{"formula": "Bi₃AsSe₃O₄", "sg": "Amm2, #38", "xc": "r2SCAN+rVV10", "theoretical VBM–CBM gap [eV]": 0.76}
{"formula": "Mg₆ZnO₇", "sg": "I4/mmm, #139", "case": "magnesium-site silver (site 3 of 3), doped with 8.33% silver", "xc": "HSE06 hybrid DFT", "theoretical largest spacing between adjacent energy levels near the Fermi level [eV]": 0.287, "theoretical E_gap (HOMO-LUMO) [eV]": 0.000}
{"formula": "diamond-cubic Ge", "sg": "Fd-3m, #227", "xc": "GW (G0W0@r2SCAN)", "remark": "doubtful: the k-points may have missed a band edge, or a crossing of bands", "theoretical largest spacing between adjacent energy levels near the Fermi level [eV]": 1.028, "theoretical E_gap (HOMO-LUMO) [eV]": 1.028}
{"formula": "Pd₇SnGe₂", "sg": "I4/mmm, #139", "xc": "PET-MAD-S 1.6 (machine-learned potential)", "Voigt–Reuss–Hill shear modulus [GPa]": 50.98, "VRH-averaged elastic modulus E [GPa]": 136.6, "elastic constant C11 [GPa]": 201.1, "elastic constant C12 [GPa]": 116.1, "elastic constant C13 [GPa]": 112.9, "elastic constant C33 [GPa]": 190.7}
{"formula": "Fe₃Pt₅Ni₂", "sg": "P2/m, #10", "xc": "r2SCAN meta-GGA", "theoretical VBM–CBM gap [eV]": 0.00}
{"formula": "Pt4AgCu5", "case": "(101) film, about 8 Å thick ({501} on the underlying tetragonal axes), with Ru for the outermost Cu", "xc": "r2SCAN meta-GGA", "DOS within ~0.2 eV of EF [states/eV per atom]": 0.755, "near-EF spin polarization [%]": -8.39, "largest local magnetic moment (spin contribution) [μB]": 1.605}
{"formula": "HfNH", "sg": "F-43m, #216", "case": "(110) surface, slab thickness = 5.2 Å", "xc": "HSE06 hybrid DFT", "electron affinity (EA) [eV]": 2.99}
{"formula": "Ca₂HgI₄", "sg": "R-3m, #166", "xc": "DSH", "theoretical largest spacing between adjacent energy levels near the Fermi level [eV]": 4.838, "theoretical E_gap (HOMO-LUMO) [eV]": 4.838}
{"formula": "LaYO₂Te", "sg": "I4mm, #107", "xc": "HSE06 hybrid DFT", "Voigt–Reuss–Hill shear modulus [GPa]": 32.88, "VRH-averaged elastic modulus E [GPa]": 86.51, "elastic constant C11 [GPa]": 174.5, "elastic constant C12 [GPa]": 41.50, "elastic constant C13 [GPa]": 39.99, "elastic constant C33 [GPa]": 120.9}
{"formula": "WMo₂VTe₈", "sg": "P3m1, #156", "xc": "DFT-LDA", "remark": "doubtful: the moment doesn't fit the electron count, so bands are partly filled on this k-mesh", "largest local magnetic moment (spin contribution) [μB]": 1.050}
{"formula": "Sr₅Ca", "sg": "P4/mmm, #123", "case": "(101) surface, slab thickness = 13.2 Å", "xc": "PET-MAD-S 1.6 (machine-learned potential)", "surface formation energy [J/m^2]": 0.44}
{"formula": "Be6NiZn", "sg": "R-3m", "xc": "r2SCAN+rVV10", "mean atomic volume [Å^3/atom]": 8.8}
{"formula": "La₄Sn₂O", "sg": "I4/mmm, #139", "case": "(100) surface, slab thickness = 12.1 Å", "xc": "HSE12s", "work function φ [eV]": 2.83}
{"formula": "Ti2RuB2", "sg": "P4/mbm", "case": "neutral Ti vacancy, 30-atom cell, from the pure elements", "xc": "r2SCAN+SOC", "ΔEf [eV]": 5.40}
{"formula": "Ti₃FeRu₅Si₃", "sg": "Imm2, #44", "xc": "rev-vdW-DF2", "mean atomic volume [Å^3/atom]": 13.0}
{"formula": "ordered Cd₀.₂₅Hg₀.₅Zn₀.₂₅S", "sg": "P3m1, #156", "xc": "HSE06 hybrid DFT", "theoretical VBM–CBM gap [eV]": 1.13}